DFT results

Within PBEsol, orthorhombic Al4RuMo (010) [No. 65] (film 8.5 angstroms in thickness) is found to have a density of states within about 0.2 eV of the Fermi energy of 0.276 states/eV per atom. orthorhombic SnNi2Ce2 (010) [No. 71] (film 8.6 angstroms in thickness) was studied in r2SCAN, where its density of states within about 0.2 eV of the Fermi energy equals 1.136 states/eV per atom, its spin polarization near the Fermi level equals 65.80 % and its largest on-site spin moment equals 0.931 Bohr magnetons.